{"formula": "Li2Ca2MgSn2Te6", "sg": "R3m", "xc": "HSE06", "calculated bandgap energy [eV]": 1.1}
{"formula": "ZnInGaP4H4", "sg": "I-4, no. 82", "case": "start: r²SCAN", "xc": "GW (G0W0@r2SCAN)", "calculated bandgap energy [eV]": 3.1}